Simulation summary

1. monoclinic lead metagermanate (PbGeO<sub>3</sub>) in Cm, +2% axial strain in the [100] direction: DFT-LDA lattice constant a 13.88 Å, lattice constant b 2.957 Å, lattice constant c 7.230 Å, density 7.489 g/cm³, mean distance to the nearest neighbour 1.912 Å, shortest distance from O to its first shell of neighbours 1.740 Å; vs expt.: unstrained PbGeO3 (phase not stated): density = 6.54 g/cm³ (single crystal)